Al5P3N2 in R3m, (11-20)-oriented surface, 5.4 Å thick layer by PBE → mean nearest-neighbour distance 2.095 Å, slab thickness between the outermost nuclei 4.446 Å, separation of the closest pair of atoms 1.822 Å
CaMgSi in Pnma, (001)-oriented surface, 4.1 Å thick layer by PET-OMat-S (machine-learned potential) → surface energy per unit area 0.70 J m⁻²
ordered Ge0.25Si0.75O2 in P2/m, P(O) (site 1 of 4), x_P = 12.5% by PBEsol → average of the 3 shortest interatomic distances from the doping site 2.398 Å, relative change in volume per atom 37.10 %
PdCo5 in P-6m2, Fe substituting for Co (site 3 of 3), 5% Fe by PBE → density of electronic states g(E) within roughly 0.4 eV on either side of the Fermi level 0.996 states/eV per atom, spin polarisation in the vicinity of the Fermi level -64.10 %, total magnetic moment per cell 35.88 Bohr magnetons, maximum spin magnetic moment on a single atom 2.767 Bohr magnetons
Sr2SeS in P4/mmm by SevenNet-l3i5+D3(BJ) (machine-learned potential) → mean atomic volume 28.5 A^3/atom
TiMoFe2 in P4/mmm, (110) surface, 4.2 Å film by PBE → work function φ 4.38 eV
CaCl2 in Fm-3m, (111) surface, 7.6 Å film by LDA → electron affinity (EA) 2.50 eV
YTiZr2 in P3m1, Lu(Zr) (site 2 of 6), x_Lu = 16.7% by r2SCAN → density of electronic states g(E) within roughly 0.4 eV on either side of the Fermi level 1.181 states/eV per atom
NbWSi4 in C2/m, (100)-oriented surface, 16.1 Å thick layer by PBE → density of electronic states g(E) within roughly 0.2 eV on either side of the Fermi level 0.448 states/eV per atom
HfO2, (100) surface slab, about 9 Å thick, with titanium in place of the outermost hafnium by PBE → electron affinity (EA) 4.26 eV
InGa2Al2N5 in Cm, Vac(N)^0 (next to 4 Al), 30 atoms/cell by r2SCAN → mean radial displacement of the defect's first coordination shell (positive outward) 0.071 Å, maximum change in position of a host atom 0.108 Å
ordered GaSe0.5S0.5, Vac(S)^0 in a sheet, 36 atoms/cell by HSE06 (remark: doubtful: the k-mesh, or the interpolation on it, may be too coarse) → calculated largest gap near EF 1.301 eV, calculated energy of the lowest unoccupied state relative to the highest occupied state 1.301 eV